When the 180° ferroelectric domain wall on (100) in tetragonal BaTiO3 (biaxially strained by -0.5% in the plane perpendicular to the polarization) is calculated with r²SCAN (remark: the same calculation in r2SCAN+rVV10 missed its lab check), the wall width 2ξ of a tanh profile is 2.2 angstrom.
When the 180° domain wall on (110) in tetragonal PbTiO3 (at -2% biaxial strain across the polar axis) is calculated with r²SCAN+rVV10 (remark: this method missed its lab check), the wall width 2ξ of a tanh profile is 2.4 angstrom.
We ran PBEsol on the 180° domain wall on (10-10) in R3c LiTaO3 (X DW, -1% biaxial strain ⊥ Ps) and found that its wall width 2ξ of a tanh profile is 2.0 angstrom.